DFT results

1. Ti2Si (space group I4/mcm), (211) surface: DFT-LDA surface energy γ 2.49 J m-2
2. Cu9Sn2Y(1 1 1) slab (space group P4/mbm): r2SCAN meta-GGA surface energy γ 1.40 J m-2
3. LuNb8O48Sb7Ti8(1 -1 0) slab (space group P1): r2SCAN meta-GGA surface energy γ 0.83 J m-2
4. Ba2ZnAs2 (space group Ibam), (110) surface: r2SCAN+rVV10 surface energy γ 0.62 J m-2
5. Ag2MgS4Sn(0 1 0) slab (space group Pc): r2SCAN+rVV10 surface energy γ 0.46 J m-2
6. AsCr(20-23) slab (space group P6_3/mmc): r2SCAN meta-GGA surface energy γ 1.34 J m-2
7. CdCu2Se2SiTe2(0 0 1) slab (space group Fmm2): r2SCAN+rVV10 surface energy γ 0.44 J m-2
8. KCd4As3 (space group R-3m), (10-11) surface: r2SCAN meta-GGA surface energy γ 0.43 J m-2
9. CoNi (space group R-3m), (01-15) surface: r2SCAN meta-GGA surface energy γ 2.54 J m-2
10. NaPd2Ag (space group I4/mmm), (112) surface: r2SCAN meta-GGA surface energy γ 0.97 J m-2
11. PbFCl-type FLaSe(1 1 1) slab: r2SCAN meta-GGA surface energy γ 0.64 J m-2
12. CGe3Nb5(11-22) slab (space group P6_3/mcm): r2SCAN meta-GGA surface energy γ 2.00 J m-2
13. BeCdGe2P4 (space group I-4), (110) surface: r2SCAN meta-GGA surface energy γ 0.85 J m-2
14. ordered Hf0.25Zr0.75O2(1 1 -1) slab (space group P1): r2SCAN meta-GGA (remark: may be polar) surface energy γ 1.55 J m-2
15. Ti2Cu3 (space group P4/nmm), (103) surface: r2SCAN meta-GGA surface energy γ 2.32 J m-2
16. B2O6SnZn(0001) slab (space group R-3): r2SCAN meta-GGA surface energy γ 0.93 J m-2
17. Ti2WSi2 (space group P4/mbm), (211) surface: r2SCAN meta-GGA surface energy γ 2.28 J m-2
18. Al2Hf6Pt(21-31) slab (space group P-62m): r2SCAN meta-GGA surface energy γ 2.11 J m-2
19. Ir2TiV(1 1 0) slab (space group Cmcm): r2SCAN meta-GGA surface energy γ 2.66 J m-2
20. BLaNNi(1 1 4) slab (space group P4/nmm), non-spin-polarized: r2SCAN meta-GGA surface energy γ 1.23 J m-2
21. perovskite LaLuO3(1 1 0) slab: r2SCAN meta-GGA surface energy γ 1.44 J m-2
22. Zr2Zn2In (space group P4/mbm), (110) surface: r2SCAN meta-GGA surface energy γ 1.58 J m-2
23. Cu5S4 (space group I-42m), (111) surface: r2SCAN meta-GGA surface energy γ 0.54 J m-2
24. Nb7P4(3 1 -3) slab (space group C2/m): r2SCAN meta-GGA surface energy γ 1.97 J m-2
25. GeLaSb(1 1 1) slab (space group Cmcm): r2SCAN meta-GGA surface energy γ 0.77 J m-2
26. ordered BeSn0.5Si0.5P2(1 0 0) slab (space group I-4): r2SCAN meta-GGA surface energy γ 1.13 J m-2
27. MnP-type GePd(1 1 1) slab: GGA-PBEsol surface energy γ 1.23 J m-2
28. S4Sc3(2 0 1) slab (space group C2/m): r2SCAN meta-GGA surface energy γ 0.59 J m-2
29. Mg3RhSn(0 4 1) slab (space group Cmcm): GGA-PBEsol surface energy γ 1.01 J m-2
30. B2V3(2 0 1) slab (space group P4/mbm): r2SCAN meta-GGA surface energy γ 3.49 J m-2
31. hcp Lu(10-11) slab: r2SCAN+rVV10 surface energy γ 1.38 J m-2
32. Fe4Ni5(2 1 0) slab (space group P4/mmm): r2SCAN meta-GGA surface energy γ 2.75 J m-2